crystal  symmetry  system  method  calculated band gap [eV]  experiment
tetragonal IrTi  -  -  PBEsol+DMFT  0.00  IrTi (phase not stated): band gap 0 eV (a metal, no gap)
rhombohedral Al3VZr2  R-3m  spin polarization neglected  LDA  0.00  -
monoclinic Ba2GeO2S2  P21/m  -  DSH  4.92  -
monoclinic C6H9N3S2  P21  -2.4% (001) biaxial strain  r²SCAN+D3(BJ)-ATM  2.18  -
TiCr2AlC2  P63/mmc  -  HSE06  0.00  -
monoclinic Ta2Cd2O7  C2/m  -  M05-2X  7.94  Ta2Cd2O7 (Fd-3m): band gap 3.35 eV
cubic SnIrTiLi  F-43m  -  DD-PBE0  1.27  -
rhombohedral NbCu3Se3Te  R3m  -  mBJ  1.37  -
tetragonal MnNa2RbO4  I-4  -  DD-r²SCANH  5.24  -
orthorhombic Ti5Ru6W  Cmmm  -  PBEsol  0.00  -
tetragonal Nb5LaK2O15  P4/mbm  -1.2% (001) biaxial strain  DD-PBE0  3.49  -
orthorhombic MgSrF4  Cmcm  -  HSE06  8.54  -
rhombohedral Mo3NbHf2  R-3m  +1% (0001) biaxial strain  MVS  0.00  -
rhombohedral In2AgCu2Pd3  R3m  -  HSE06  0.00  -
orthorhombic In2B2As3P  Fmm2  -  HSE06  0.50  -
Ti7GaN2  Fm-3m  -  AM05  0.00  -